We ran r2SCAN on a TlLu₂F₇(100) slab (Cmmm) (film thickness 3.4 Å) and found that its valence band maximum below the vacuum level is 8.7 eV.
When Nb2GaN (P63/mmc) is calculated with PBEsol, the elastic constant C33 is 276.5 GPa, the elastic constant C44 is 140.6 GPa, the ν_VRH is 0.292, the polycrystalline P-wave velocity is 6.236 km/s, the polycrystalline shear wave velocity is 3.379 km/s and the elastic Debye temperature θ_D is 466.4 K.
When Al₃Co₅Fe₄ (Imm2) is calculated with PBEsol+SOC, the total magnetic moment per atom is 1.2 Bohr magnetons per atom.
When the point defect Ba_Sr in In₂IrSr (Cmcm) (1/8 substitution) is calculated with r2SCAN, the lattice parameter a is 4.376 Å, the b lattice parameter is 11.08 Å, the lattice constant c is 8.073 Å, the doped-site bond distance d_avg, averaged over the 13 nearest neighbours is 3.500 Å and the per-atom volume change ΔV/V_0 is 0.995 %.
We ran HSE06+D3(BJ) on a sheet of Pt₂HfSe₃Te₃ (Cm) (2 ML) and found that its calculated E_g^dir is 0.914 eV.
We ran PBEsol on CuAu₆ (I4/mmm) (remark: doubtful: the cells may differ in a second way, such as a distortion that only some of them made, so their differences needn't come from the stated change) and found that its volume per atom is 16 A^3/atom.
When the point defect Ta_Ti[0] in Ti₂Ta₃C₅ (R3̄m) (relative to the pure elements, supercell of 40 atoms) is calculated with PBEsol, the formation energy is 0.3 eV.
We ran HSEsol on VZnO₃ (Cmcm) and found that its calculated E_g is 3.7 eV.
We ran LDA (VWN) on WTiZrSi₂ (Cmmm) and found that its density of states within about 0.4 eV of the Fermi energy is 0.443 states/eV per atom.
We ran PBEsol+DMFT on the point defect Zr_Al in tau-manganese aluminum (1/16 substitution) and found that its largest persistent d-electron local moment in the paramagnet is 2.545 μ_B and its largest equal-time local magnetic moment of any d shell is 2.951 μ_B.
When LaZn2Al2 (I4/mmm) is calculated with EV93, the density of states within about 0.4 eV of the Fermi energy is 0.311 states/eV per atom.
When a CuRh₅(101) slab (P4/mmm) (film thickness 5.2 Å) is calculated with PBEsol, the workfunction is 4.9 eV.
When Ga₂Se₂Te (I4₁md) is calculated with r2SCAN+rVV10, the calculated largest gap near E_F is 2.088 eV and the calculated HOMO-LUMO gap is 2.088 eV.
When Nb₂NaScO₇ (C2) is calculated with LDA+U (remark: doubtful), the effective mass of electrons is 2.06 m_0.
When Si substituting for Ge (9-fold site) in Y2Sc4Ge3O2 (I4/mmm) (16.7% Si) is calculated with HISS, the density of states within about 0.4 eV of the Fermi energy is 0.405 states/eV per atom.
When As substituting for S (site 2 of 4) in Zr2TiSnS8 (P2/m) (1 in 16) is calculated with rVV10, the density of states within about 0.4 eV of the Fermi energy is 0.303 states/eV per atom.
We ran PBEsol on the point defect Laᵢ[0] in Bi₉La₂Sr (P4/mmm) (24-atom simulation cell) (remark: doubtful) and found that its density of states within about 0.4 eV of the Fermi energy is 0.490 states/eV per atom.
When the (110) surface of Ta4Mn (I4/m) (5.1 Å film) is calculated with PBEsol, the density of states within about 0.2 eV of the Fermi energy is 1.166 states/eV per atom.
When the (100) surface of BaCoAuP (P4/nmm) (5.7 Å film) is calculated with PBEsol, the average nearest-neighbor distance is 2.541 Å, the separation of the film's two opposite outermost atomic planes is 4.645 Å and the shortest nearest-neighbor distance is 2.108 Å.
When the point defect Vac_Se[0] (next to 1 Mo and 2 Nb) in a sheet of Mo₂NbSe₆ (27-atom simulation cell) is calculated with PBEsol (remark: doubtful), the workfunction is 5.3 eV.
When a ZnRh₅Mo₄(101) slab (P4/mmm) (film thickness 10.8 Å) is calculated with HSE06 (remark: doubtful: it includes the strain energy of another functional's geometry), the γ_surf is 2.8 J/m^2.
When the point defect Vac_Co[0] (11-fold site) in Co₆CaSb₄ (P6̄m2) (relative to the pure elements, supercell of 33 atoms) is calculated with HSE06 (remark: doubtful: it includes the strain energy of another functional's geometry), the formation energy is 0.4 eV.
We ran r2SCAN on ZrAu2Al (Fm-3m) and found that its lattice parameter a is 6.610 Å.
When the point defect Si_C (next to 3 Ta and 3 Zr) in TaZr₂C₂N (P3m1) (1/8 substitution) is calculated with HSE06, the substitution energy is 3.4 eV.
When the point defect Vac_Bi[0] in Bi₂CdMgLi₂ (P4̄m2) (relative to the pure elements, supercell of 24 atoms) is calculated with r2SCAN, the formation energy is 2.6 eV.
When an Al₆Co₅Ir(010) slab (Cmmm) (film thickness 12.1 Å) is calculated with HISS, the calculated E_g is 0.0 eV.
When rubidium monouranate (I4/mmm) is calculated with HSE06, the volume per atom is 19 A^3/atom.
We ran r2SCAN on Ba3SrPt3 (R-3) and found that its lattice parameter a is 9.464 Å and its lattice constant c is 18.42 Å.
When the (100) surface of SrMg2Sn2 (P4/nmm) (7.1 Å film) is calculated with PET-OMAD-S (machine-learned potential), the γ_surf is 0.6 J/m^2.
We ran PBEsol on PbSn₂P₂Se₆ (P3̄) and found that its compression modulus is 38 GPa.
When ordered CdSe₀.₁₂₅Te₀.₈₇₅ (Pmm2) is calculated with r2SCAN, the effective mass of electrons is 0.09 m_0.
We ran HSE06 on an Al₂Zn₃Ag₃(010) slab (C2/m) (film thickness 11.4 Å) and found that its density of states within about 0.2 eV of the Fermi energy is 0.283 states/eV per atom.